Formula; Functional; Shortest bond from adsorbate Rh to surface Al [Å]; Shortest bond from adsorbate Rh to surface Rh [Å]; Shortest bond from adsorbate Cl to surface Rh [Å]; Rh-C bond length within the adsorbate [Å]; C-C bond length within the adsorbate [Å]; Rh-Cl bond length within the adsorbate [Å]
Rh(C2H5)Cl2 adsorbed on Al/Rh-terminated RhAl(110); rev-vdW-DF2; 2.44; 2.90; 2.42; 2.12; 1.51; 2.38